* (21-30)-oriented Ti2Fe3Al surface (space group P63/mmc): DFT-r2SCAN specific surface energy 2.54 J/m2